According to PBEsol, AuH2RbS2 in Pm, no. 6 has a volume of 21.2 Å³/atom.

According to BLYP, Ga3N2Sb in R3 has a computed band gap of 0.00 eV.

At the r²SCAN level, Hf2O8SnZr in P-42m, no. 111 shows an energy of formation of -3.33 eV/atom.

At the WC level, CoCuAl in I4mm (+1.5% uniaxial strain along [100], other dimensions held) shows a density of states within about 0.2 eV of the Fermi level of 0.489 states/eV per atom and a mean Fermi velocity of 3.838 10⁵ m/s.

At the HSE06+D3 level, C7H9NO2S in P1, no. 1 (at a pressure of 3 GPa) shows a computed smallest direct gap of 4.908 eV.

According to r²SCAN, Co2Sc2Ta in Cmmm, no. 65 has a volume of 17.1 Å³/atom.

According to r²SCAN, ordered In0.4Ga0.6P0.8Sb0.2 in Cm, no. 8 (constrained to the In2Al3P4Sb lattice) has a computed band gap of 1.02 eV.

According to PET-OMat-S (machine-learned potential), AlNiPdZr in P-6m2, no. 187 has an elastic constant C44 of 48.91 GPa, a Poisson's ratio (Hill average) of 0.334, a longitudinal speed of sound in a polycrystal of 5.467 km/s, a transverse speed of sound in a polycrystal of 2.728 km/s and an elastic Debye temperature of 361.2 K.

At the BEEF-vdW level, Fe5In in Cmmm shows a density of states within about 0.2 eV of the Fermi level of 0.783 states/eV per atom, a spin polarisation near the Fermi level of -42.95 % and a largest spin moment on one atom of 2.483 μB.

At the HSE06+D3 level, Mg2CdSn3O6 in Cm shows a mean electron mass of 0.29 m_e.

According to PET-OMat-S+D3(BJ) (machine-learned potential), C6H4ClNO in P21, no. 4 (at a pressure of 1.5 GPa) (remark: doubtful: it relaxed to a cell whose proportions differ from the given one's by over 8%) has a volume of 10.0 Å³/atom.

At the rVV10 level, C10H8Br2Fe in P21, no. 4 shows a lowest optical phonon at the zone centre (negative if imaginary) of 28.20 cm⁻¹.

According to PBEsol+D3, gamma-selenious anhydride in Pmc21, no. 26 (+3.6% shear, axes [001] and [100]) has a computed smallest direct gap of 3.664 eV.

According to PBEsol, Ni3Pu in Pm-3m, no. 221 has a mean Fermi velocity of 0.931 10⁵ m/s, a shear modulus (Hill average) of 46.65 GPa, a Young's modulus (Hill average) of 127.7 GPa, an elastic constant C11 of 223.5 GPa, an elastic constant C12 of 131.9 GPa and an elastic constant C44 of 47.22 GPa.

At the HSE06 level, AsBa3Br2Cl in P4/mmm, no. 123 shows a volume of 40.4 Å³/atom.

According to r²SCAN, ordered Ga0.5Al0.5BAs2 in Imm2, no. 44 has a volume of 18.3 Å³/atom.

At the PBEsol level, Ag3Ga2LaO6 in C2/m, no. 12 (+1% strain applied along the [100] axis) shows a mean electron mass of 0.40 m_e.

At the HSE06 level, Ca2F2Te in P-3m1, no. 164 ((11-20) biaxial strain, ε = -1%) shows a computed band gap of 2.44 eV.

According to LDA, RhSn5U in P4/mmm, no. 123 has a density of states within about 0.2 eV of the Fermi level of 1.467 states/eV per atom, a spin polarisation near the Fermi level of 55.71 % and a largest spin moment on one atom of 1.984 μB.

At the rev-vdW-DF2 level, C5As4 in R3c (at 6 GPa) shows a volume of 12.5 Å³/atom.

According to PBEsol, Ba2AlAgO4 in P4/mmm has an elastic constant C33 of 167.5 GPa, an elastic constant C44 of 26.67 GPa, a Poisson's ratio (Hill average) of 0.315, a longitudinal speed of sound in a polycrystal of 4.984 km/s, a transverse speed of sound in a polycrystal of 2.591 km/s and an elastic Debye temperature of 347.3 K.

At the LAK level, tantalum(III) nitride in P63/mmc, no. 194 (constrained to the HfN lattice) (remark: doubtful) shows a mean Fermi velocity of 5.014 10⁵ m/s.

At the HSE06 level, Cl5MnSc in C2/c, no. 15 (remark: doubtful) shows a mean electron mass of 2.10 m_e.

According to PET-MAD-S 1.6 (machine-learned potential), As2In5N2Sb in R3m, no. 160 has a shear modulus (Hill average) of 22.77 GPa, a Young's modulus (Hill average) of 61.38 GPa, an elastic constant C11 of 96.38 GPa, an elastic constant C12 of 48.51 GPa, an elastic constant C13 of 46.48 GPa and an elastic constant C33 of 135.5 GPa.

At the SevenNet-0 (machine-learned potential) level, CsGe2LaO6 in P4/mmm, no. 123 shows a shear modulus (Hill average) of 88.85 GPa, a Young's modulus (Hill average) of 220.9 GPa, an elastic constant C11 of 222.3 GPa, an elastic constant C12 of 103.3 GPa, an elastic constant C13 of 98.89 GPa and an elastic constant C33 of 243.2 GPa.

According to WC, Pt4Si5V in P3m1, no. 156 ((0001) biaxial strain, ε = +2.4%) has a computed band gap of 0.00 eV.

According to PBEsol, KBiF6 in R-3 has a bulk modulus of 13 GPa.

At the r²SCAN+rVV10 level, Cu5Ni4Sn3 in P3m1, no. 156 shows a density of states within about 0.4 eV of the Fermi level of 0.444 states/eV per atom.

According to PET-OMat-S+D3(BJ) (machine-learned potential), S2Se4Ti2W in P3m1, no. 156 has a volume of 20.3 Å³/atom.

According to r²SCAN, B6Ta5Zr in C2/m, no. 12 ((001) biaxial strain, ε = -2%) has a longest distance from Ta to its first shell of neighbours of 2.350 Å and a strain normal to the (001) plane of 1.312 %.

According to PBEsol+DMFT, nickel diselenide in R-3m, no. 166 (constrained to the NiS2 lattice) has a largest lasting moment of a d shell in the paramagnet of 0.105 μB, a largest instantaneous moment of a d shell of 1.080 μB and a mass enhancement of the quasiparticles of 1.170.

According to rVV10, C3H3BrN2O3 in P21/m, no. 11 has a bulk modulus of 14 GPa.